First-principles data

oxygen-vacancy–selenium complex near the amorphous SiO2/amorphous InGaZnO4 interface (model no. 2), at a depth of 1.2 Å in amorphous InGaZnO4 from interface 1 by HISS (remark: one site in one model; a metastable level in HSE06; includes a wider rearrangement of the stack; the same calculation in HSE06 missed its lab check) => Fermi level above the amorphous InGaZnO4 VBM at which charge states +1 and 0 have equal formation energy 1.69 eV